First-principles data

rhombohedral KCuBrI in No. 160, P = 1.5 GPa / GLLB-SC (remark: doubtful) / hole mass (harmonic mean over directions): 0.708 m_e
Sn2ZrTiO6 in Pmm2 / DFT-r2SCAN (remark: doubtful) / hole mass (harmonic mean over directions): 0.515 m_e
tetragonal BaSrTi2O6 (BST50) in No. 123, under uniaxial strain of +2.4% in the [100] direction, other dimensions fixed / DFT-r2SCAN (remark: doubtful) / hole mass (harmonic mean over directions): 1.209 m_e
monoclinic W2Mo2S7Se in No. 8, (100)-plane biaxial strain: +2.4%, cell clamped out of plane / GFN1-xTB (tight binding) / hole mass (harmonic mean over directions): 1.126 m_e
MoSe2 (molybdenum diselenide), nanosheet, uniaxially strained in-plane by +2.4%, normal to a shortest lattice vector / GFN1-xTB (tight binding) (remark: doubtful) / hole mass (harmonic mean over directions): 1.849 m_e
monoclinic ZrTi2O6 in No. 5 / DFT-PBEsol (remark: doubtful) / hole mass (harmonic mean over directions): 1.868 m_e
monoclinic LiAgCS3 in No. 9 / DFT-PBEsol / hole mass (harmonic mean over directions): 0.981 m_e
trigonal ordered Hf0.5Zr0.5S2 in No. 156 / rev-vdW-DF2 / hole mass (harmonic mean over directions): 0.760 m_e / shear modulus (Hill average): 22.54 GPa / Young's modulus (Hill average): 56.31 GPa / elastic constant C11: 138.2 GPa / elastic constant C12: 27.82 GPa